Calculated properties

SrF₂(111)/tetragonal HfO₂(001), coincidence cell 3 was studied in r2SCAN+rVV10, where its work of separation per unit area equals 1.26 J/m², its shortest nearest-neighbor distance across the interface equals 2.20 Å and its interfacial dipole energy equals -2.07 eV. Within HSE06 with spin–orbit coupling, the Zn₀.₇₅Hg₀.₂₅S–MgS heterointerface grown on ZnS₀.₇₅Se₀.₂₅(001) is found to have a conduction band offset E_c(MgS) − E_c(Zn0.75Hg0.25S) of 1.07 eV, a valence band offset E_v(Zn0.75Hg0.25S) − E_v(MgS) of 1.15 eV, a calculated E_g(Zn0.75Hg0.25S) of 2.31 eV and a calculated E_g(MgS) of 4.54 eV.